Calculated properties

Within HSE06 hybrid DFT, Cr at the B position in c-boron phosphide (remark: unreliable, as a larger cell changes the relaxation energy greatly; this method missed its lab check on levels) is found to have a mean phonon energy (electron capture at charge +1) of 39 meV.
Within HSE06 hybrid DFT, Cr on Ge's site in zinc-blende GeSi in F-43m (remark: unreliable, as a larger cell changes the relaxation energy greatly; this method missed its lab check on levels) is found to have a mean phonon energy (hole capture at charge -1) of 27 meV.
Within DD-RSH-CAM, a Ba substitutional in germanium (Ge) (remark: an unsure finite-size correction; not converged with the cell's size; a charge may not be stable; unreliable, as a larger cell changes the relaxation energy greatly; this method missed its lab check on levels) is found to have a mean phonon energy (electron capture at charge 0) of 15 meV.
An Au substitutional in silicon (Si) was studied in DD-RSH-CAM (remark: unreliable, as a larger cell changes the relaxation energy greatly), where its mean phonon energy (electron capture at charge +1) equals 39 meV.